At the r2SCAN meta-GGA level, Be4 Cu1 Li1 [F-43m, cubic] shows a volume of 9.1 Å3/atom.
According to r2SCAN meta-GGA, Y3MoN5 [Pbcn] has a volume of 15.2 Å3/atom.
According to r²SCAN+rVV10, As2 Au2 Na1 Y1 [Pnnm, orthorhombic] has a volume of 21.1 Å3/atom.
At the r2SCAN meta-GGA level, La2 O6 Rh1 Y1 [P21/c, monoclinic] shows a volume of 13.8 Å3/atom.
At the r2SCAN meta-GGA level, Ga2 O2 Ti1 [C2221, orthorhombic] shows a volume of 14.2 Å3/atom.
At the r²SCAN+rVV10 level, Bi2 In4 Mn3 Te8 Zn2 [P-3m1, trigonal] shows a volume of 32.5 Å3/atom.
At the r2SCAN meta-GGA level, Ca1 H6 Pt1 [R-3m, rhombohedral] shows a volume of 9.3 Å3/atom.
At the r²SCAN+rVV10 level, In1 Te3 V1 [C2/m, monoclinic] shows a volume of 30.3 Å3/atom.
According to r2SCAN meta-GGA, Ba1 Pt1 Te2 [Cmcm, orthorhombic] has a volume of 34.3 Å3/atom.
According to DFT (PBEsol), ordered Hf0.5Ti0.5 [Pm-3m, cubic] has a volume of 19.1 Å3/atom.
According to r²SCAN+rVV10, ordered Hg0.2Cd0.8S [I-4, tetragonal] has a volume of 25.1 Å3/atom.
At the r2SCAN meta-GGA level, B4 Lu2 O9 [C2, monoclinic] shows a volume of 13.8 Å3/atom.
According to r²SCAN+rVV10, As3 Cu2 Sr1 Ta1 [C2, monoclinic] has a volume of 22.2 Å3/atom.
According to r²SCAN+rVV10, NbSeO4 [Cmm2] has a volume of 16.1 Å3/atom.
According to DFT (PBEsol), Nb3 Se6 Ta1 Te2 Ti1 [P63/mmc, hexagonal] has a volume of 20.7 Å3/atom.
At the r2SCAN meta-GGA level, V3BC2 [C2] shows a volume of 9.3 Å3/atom.